According to PET-OMAD-S (machine-learned potential), Cd substituting for Ga in GaAlAsBi in R3m (1 in 7) has a substitution energy E_sub of 0.56 eV.

According to DFT-r2SCAN, N substituting for C in K2PtC2 in P-3m1 (1 in 12) has a substitution energy E_sub of -0.59 eV.